Calculated properties

trigonal Al2InSb3 in P3m1, #156 | DFT (LDA) (remark: doubtful) | electron effective mass m* 0.06 m₀
cubic AuCs in Pm-3m, #221 | PBE+D3(BJ) | electron effective mass m* 0.24 m₀
tetragonal ZnSnS2 in P-4m2, #115 | SCAN (remark: doubtful: the gap is so narrow that the bands may be inverted) | electron effective mass m* 0.35 m₀
Mg4TeSe3 in Cm | DFT-PBEsol | electron effective mass m* 0.19 m₀
YSc2InN4 in Cmmm | DFT (LDA) | electron effective mass m* 0.28 m₀
MgO, uniaxial strain ε = +0.8% along [001] | rev-vdW-DF2 | electron effective mass m* 0.34 m₀
fluorite-type SrCl2 in Fm-3m | optB88-vdW | electron effective mass m* 0.32 m₀
orthorhombic Si2N2O in Cmc2_1, #36 | PBE+D3(BJ) | electron effective mass m* 0.58 m₀
2H-GeC, at p = 3 GPa | DFT-PBEsol | electron effective mass m* 0.33 m₀
rock-salt BaTe, uniaxial strain ε = +0.75% along [110] | WC (remark: doubtful) | electron effective mass m* 0.36 m₀
rhombohedral CsO3Cl in R3m, #160 | DFT (LDA) | electron effective mass m* 1.49 m₀
cubic LiH in Fm-3m, #225 | WC | electron effective mass m* 0.28 m₀
cubic BP, -1.5% (111) biaxial strain | PBE+D3(BJ) | electron effective mass m* 0.33 m₀; vs observed: unstrained BP (zincblende, F-43m): electron mass = 0.67 m_e (300 K)
tetragonal HgK2O2 in I4/mmm, #139 | DFT-PBE (remark: doubtful) | electron effective mass m* 1.02 m₀
tetragonal BeSO4 in I-4, #82, +2.4% biaxial strain in (001), no Poisson relaxation | DFT (LDA) | electron effective mass m* 0.62 m₀
BeCdSSe in P3m1, -0.75% biaxial strain in the (0001) plane | DFT (LDA) | electron effective mass m* 0.13 m₀
tetragonal PbHCl in P4/nmm, #129, cell parameters taken from PbFCl | DFT (LDA) | electron effective mass m* 0.24 m₀
cubic Ag3KCl4 in Pm-3m, #221 | PBE+D4 | electron effective mass m* 0.29 m₀
cubic BAs in F-43m | WC | electron effective mass m* 0.30 m₀
GaAl2N3 in I4/mmm, +2% uniaxial strain along [100] | revTPSS (remark: doubtful) | electron effective mass m* 0.36 m₀
tetragonal B2NP in P-4m2, #115 | DFT-PBEsol (remark: doubtful: the gap is so narrow that the bands may be inverted) | electron effective mass m* 0.23 m₀
tetragonal AlB2N2P in I-4m2, #119, uniaxial strain ε = -2.4% along [100] | DFT (LDA) | electron effective mass m* 0.32 m₀
CdTe, +2.4% biaxial strain in (001), no Poisson relaxation | WC | electron effective mass m* 0.04 m₀; vs observed: unstrained CdTe (F-43m): electron mass = 0.0963 m_e
β-cristobalite-type GeO2 in I-42d, #122 | DFT-PBE | electron effective mass m* 0.51 m₀
GeSiO4 in Cmmm, on the lattice of SnSiO4 | DFT-PBE | electron effective mass m* 0.18 m₀
trigonal Ga2BP3 in P3m1, #156 | DFT-r2SCAN | electron effective mass m* 0.25 m₀
hawleyite (CdS), -3.6% (001) biaxial strain | revTPSS | electron effective mass m* 0.13 m₀; vs observed: unstrained CdS (wurtzite, zincblende): electron mass = 0.21 m_e (300 K)
wurtzite BeO in P6_3mc, #186 | LDA (VWN) | electron effective mass m* 0.62 m₀
4H-ZnS in P6_3mc, #186 | BLYP | electron effective mass m* 0.18 m₀; vs observed: ZnS (phase not stated): electron mass = 0.27 m_e (300 K, zincblende and wurtzite not distinguished)
antifluorite Rb2Se in Fm-3m, #225 | DFT-r2SCAN | electron effective mass m* 0.33 m₀
β-Li3Sb, [001], [110] shear strain component = +5.4% | LDA (VWN) (remark: doubtful: differences from other cells or methods may come from unequal k-meshes, smearings or other settings) | electron effective mass m* 0.37 m₀
NaBiSe2 in R-3m, on the lattice of NaInSe2 | PW91 | electron effective mass m* 0.17 m₀